Computed values

## HgCdSTe (R3m), +2% biaxial strain in the (0001) plane
Stillinger-Weber (force field) results
strain energy: 6.657 meV per atom
⟨σ∥⟩ (tension positive): 1.832 GPa

## Ir-Cu compound IrCu7 (#123), +5.4% shear strain between [100] and [001]
r²SCAN results
density of states N(E) averaged over approximately EF ± 0.2 eV: 0.413 states/eV per atom
strain energy: 10.72 meV per atom
tangential stress: 5.319 GPa

## Ta2CoPt2CuAl2 (#115)
r²SCAN results
crystallographic density Dx: 12.97 g/cc
average distance from each atom to its closest neighbor: 2.675 angstrom
unit cell dimension a: 4.438 angstrom
mean Ta-site bond distance (CN = 8): 2.684 angstrom

## Pd-Au-In compound PdAu3In6 (#156)
MACE-MPA-0 (machine-learned potential) results
remark: without LO-TO splitting
highest phonon wavenumber at q = 0 (without LO–TO splitting): 148 cm^-1

## CuAl2S3I (#8), +4.5% uniaxial strain along [100]
r2SCAN+D4 results
strain energy: 11.13 meV per atom
uniaxial normal stress (compression negative): 3.551 GPa

## C14H8Se2 (#14), on the lattice of C14H8S2
rVV10 results
hole effective mass (harmonic mean over directions): 1.856 mₑ
shear modulus (VRH average): 7.68 GPa
aggregate Young's modulus Y (VRH): 20.51 GPa
VRH Poisson's ratio: 0.335

## platinum germanide (PtGe4) (#152)
r²SCAN results
remark: doubtful: the average over energy may be far from the value at the Fermi level itself, and can even change the other way
density of states N(E) averaged over approximately EF ± 0.4 eV: 0.239 states/eV per atom

## Pd2AuAgSn4 (P-3m1), +1% uniaxial strain along [0001]
r²SCAN results
remark: doubtful
strain energy: 0.407 meV per atom

## AgCuHgGeSe4 (#40), +1.2% uniaxial strain along [100]
CHGNet 0.3.0 (machine-learned potential) results
mean atomic volume: 26 Å³/atom

## Mn-Co-Pb compound Mn2CoPb (#216), on the lattice of Mn2CoGe
PET-OMat-S (machine-learned potential) results
bulk modulus B: 424 GPa

## B19 TiAu martensite, at 5 GPa
PBEsol results
remark: doubtful
magnetic moment per atom: 0.2 Bohr magnetons per atom

## Co3RuAl2 (Cm), on the lattice of Co3NiAl2
PBEsol results
average distance from each atom to its closest neighbor: 2.411 angstrom
mean Ru-site bond distance (CN = 12): 2.555 angstrom

## Cr2Co3Sn2 (R3m), +1% biaxial strain in the (0001) plane
PBEsol results
density of states N(E) averaged over approximately EF ± 0.2 eV: 1.069 states/eV per atom
spin polarisation of the electronic states near the Fermi level: 89.52 %
largest atomic spin magnetic moment: 2.481 μB
strain energy: 2.693 meV per atom
⟨σ∥⟩ (tension positive): 3.128 GPa

## barium tantalum chromium oxide (Ba3Ta2CrO9) (#164), +1% uniaxial strain along [0001]
PBEsol results
density of states N(E) averaged over approximately EF ± 0.4 eV: 0.134 states/eV per atom
spin polarisation of the electronic states near the Fermi level: -77.51 %
largest atomic spin magnetic moment: 2.054 μB
strain energy: 1.008 meV per atom
uniaxial normal stress (compression negative): 2.473 GPa

## elpasolite Cs2KCoF6
LDA results
calculated energy gap: 0.0 eV

## Mn-Co-Pt-Ni compound Mn5Co3PtNi (#99)
PBEsol results
mean atomic volume: 12 Å³/atom